First-principles data

| crystal | symmetry | case | theory | remark | result |
|---|---|---|---|---|---|
| insertion channel of the gas-phase SiF2 + GaF3 reaction leading to Ga(SiF3)F2 | - | - | CCSD(T)//ωB97X-D3(BJ) | - | reaction enthalpy ΔHr (298 K) -232.0 kJ/mol |
| baddeleyite (ZrO2) | - | aluminum on the zirconium site (Al_Zr), charge +1, spin 1, about C1 symmetry, nucleus: O with 1 Al at 2.00 Å and 3 Zr at 2.13 to 2.36 Å, 2.89 Å from the atom with the most spin | HSE06 hybrid DFT | a lower, rearranged state exists | atomic p spin population ρp (PAW sphere) 0.040 electrons |
| gas-phase reaction P(OH) → P + OH | - | - | CCSD(T)//PBE0-D3(BJ) | not checked against measurements | bond strength as the dissociation enthalpy at T = 298 K 351.0 kJ/mol |
| gas-phase ion-pair formation e⁻ + AsHEt → AsH⁻ + C2H5⁺ + e⁻ | - | - | B2GP-PLYP-D3(BJ)//ωB97X-D3(BJ) | not checked against measurements | minimum energy thermochemically required for the reaction at 0 K 9.46 eV |
| gaseous CF3CFCF2CF3 | - | - | ωB97M-V//ωB97X-D3(BJ) | not checked against measurements | AEA 2.68 eV |
| a free-standing (-111) film of 5 cation layers cut from monoclinic (P21/c) HfO2 | - | with 3 HCl taken up on each face per 44 Å² cell | r2SCAN+rVV10 | not checked against measurements | out-of-plane distance between metal-ion layers 1 and 2, numbered from each free surface and averaged over the two 3.141 Å; out-of-plane distance between metal-ion layers 2 and 3, numbered from each free surface and averaged over the two 3.146 Å |
| bare AlN(10-10) | - | band of the rock of CH3 bonded to Si (the highest in wavenumber of 3 such; one mode per cell) at the reacting site after the step SiMe3(NMe2) → SiMe3* + NMe2*, 0.9 nm² cell | rev-vdW-DF2 | the product may have lower forms | harmonic vibrational wavenumber ν̃ 847 cm⁻¹ |
| gas-phase reaction Zr(MeCp)2Me(OMe) → Zr(MeCp)2(OMe) + Me | - | - | ωB97M(2)//PBE0-D3(BJ) | not checked against measurements | bond strength as the dissociation enthalpy at T = 298 K 254.4 kJ/mol |
| reaction Ti(NH2)(Cp)* → Ti(Cp)* + NH2* on N/Ti-terminated TiN(100) | - | - | harmonic transition-state theory on optB88-vdW//rev-vdW-DF2 | the same calculation in rev-vdW-DF2 missed its lab check on barriers | log10 of the forward rate constant in s⁻¹ at 200 °C -6.1; log10 of the forward rate constant in s⁻¹ at 300 °C -2.7; log10 of the forward rate constant in s⁻¹ at 400 °C -0.3; log10(k_rev/s⁻¹) at 300 °C, per site at unit coverages 10.6 |
| amorphous In-Ga-Zn oxide (In:Ga:Zn = 10:1:1) | - | In atom (bonded to 6 O; 3.81 Å from the defect) at interstitial H (charge +1; as a hydroxyl; nearest metals In at 2.6 Å, In at 2.6 Å, Ga at 2.7 Å, In at 3.1 Å and Zn at 3.2 Å) | LAK on r2SCAN geometries | such values missed their lab check, which had only other elements; a learned potential made the glass | nuclear quadrupole interaction constant C_Q(¹¹⁵In) 210 MHz |
| Pca2_1 ZrO2:(Y,Ge) with 6.25% Y and 3.12% Ge on the cation sublattice and 1.56% charge-compensating V_O on the O sublattice | - | stress-free, one quasi-random Zr29Y2GeO63 cell, uniform polarization reversal with the polar and spacer layers swapping roles | DFT (PBEsol) | not checked against measurements | ferroelectric switching barrier 30.7 meV per formula unit; energy difference between the reversed and initial states at fixed dopant positions 21.2 meV per formula unit; Ps along c (ΔP/2) 46.2 μC/cm² |
| diamond cubic Si | Fd-3m | Al on Si's site next to interstitial H, charge 0, Cs symmetry, atom: the defect's H, with 1 Si and 1 Al as neighbours | r2SCAN meta-GGA | - | ∠Si–H–Al 146 degrees |
| amorphous In-Ga-Zn-O (In:Ga:Zn = 1:2:1) | - | O atom (bonded to 2 In, 1 Ga and 1 Zn; 3.81 Å from the defect) at an O vacancy (charge +2; the missing O was bonded to 2 In and 1 Ga; nearest metals In at 2.4 Å, Ga at 2.6 Å, Ga at 2.8 Å, In at 3.0 Å and Ga at 3.2 Å) | r2SCAN meta-GGA | not checked against measurements; a learned potential made the glass; without the cell's charged background, about 0.2 eV higher per unit of positive charge; with the core hole its sign may differ | O 1s BE shift (initial state only) vs. mean O BE of the defect-free film -0.08 eV; change in the atom's initial-state O 1s binding energy on introducing the defect 0.18 eV |
| isolated neutral K–Mn diatomic system | - | lowest electronic state found, relative to the separate atoms | scalar-relativistic LDA | not checked against measurements | energy relative to the separated atoms at R = 0.2 Å 9040.7 eV; energy relative to the separated atoms at R = 0.25 Å 5654.4 eV; energy relative to the separated atoms at R = 0.3 Å 3689.3 eV; energy relative to the separated atoms at R = 0.35 Å 2478.9 eV; energy relative to the separated atoms at R = 0.4 Å 1720.1 eV; energy relative to the separated atoms at R = 0.45 Å 1236.7 eV |
| the reaction Zn(acac)* → Zn* + acac* on Cu(111) | - | acac: acetylacetonate | rev-vdW-DF2 | - | Zn-O bond length in the transition state (breaking bond) 2.62 Å; transition-state imaginary-mode wavenumber with immobile slab atoms, sign dropped 65 cm⁻¹; Bader charge on the adsorbate in the transition state (net) -0.43 e; E_ZPE(TS) − E_ZPE(IS) -0.06 eV |
| amorphous InGaZnO4 with a low mass density of 4.75 g cm⁻³ | - | Zn atom (bonded to 4 O; 3.60 Å from the defect) at an O vacancy holding one H (charge +1; as H on metal; the missing O was bonded to 1 In and 3 Zn; nearest metals Zn at 1.9 Å, In at 1.9 Å, Zn at 2.0 Å, Zn at 3.1 Å and Zn at 3.2 Å) | r2SCAN meta-GGA | not checked against measurements; a learned potential made the glass; without the cell's charged background, about 0.2 eV higher per unit of positive charge; with the core hole its sign may differ | Zn 1s BE shift (initial state only) vs. mean Zn BE of the defect-free film -0.18 eV; change in the atom's initial-state Zn 1s binding energy on introducing the defect -0.04 eV |